Computed values

r²SCAN gives the (10-11) surface of sudburyite (PdSb) in P63/mmc (ending in Pd over Sb) a work function φ of 4.54 eV. r²SCAN predicts that a (110)-oriented beta′-AgZn surface (AgZn-terminated, with AgZn beneath) has a work function φ of 4.66 eV. r²SCAN predicts that a (110)-oriented ytterbium ruthenate pyrochlore surface (terminated by a half layer of O, with YbRuO<sub>3</sub> beneath) has a work function φ of 5.68 eV. r²SCAN gives a (001)-oriented LaCuGe<sub>2</sub> surface in Cmcm (LaCuGe<sub>2</sub>-terminated, with LaCuGe<sub>2</sub> beneath) a work function φ of 3.75 eV. r²SCAN predicts that a (111)-oriented L12 Ni<sub>3</sub>Pt surface (Ni<sub>3</sub>Pt-terminated, with Ni<sub>3</sub>Pt beneath) has a work function φ of 4.91 eV. r²SCAN predicts that the (211) surface of LaPt4Ge12 in Im-3 (ending in Ge over LaPt2) has a work function φ of 4.17 eV. r²SCAN gives a (011)-oriented YNiC<sub>2</sub> surface in Amm2 (Y-terminated, with C beneath) a work function φ of 2.88 eV. r²SCAN predicts that the (011) surface of Y4Ni3Al in Pmm2 (ending in Y over Ni) has a work function φ of 3.45 eV. r²SCAN predicts that the (021) surface of YMg11Pd in C2/m (ending in YMg4 over Mg) has a work function φ of 3.84 eV. r²SCAN gives the (001) surface of Pd5GaAs in P4/mmm (ending in As over 2 Pd) a work function φ of 5.02 eV. r²SCAN gives a (0001)-oriented Ti<sub>5</sub>Ga<sub>4</sub> surface in P6<sub>3</sub>/mcm (terminated by Ga (out of Ti<sub>2</sub>Ga), with Ti<sub>3</sub>Ga<sub>3</sub> beneath) a work function φ of 4.38 eV. r2SCAN+rVV10 predicts that a (001)-oriented surface of SnHgCu₂Te₂S₂ in C2 (terminated by half a layer of Te, with Hg beneath) has a work function φ of 4.66 eV.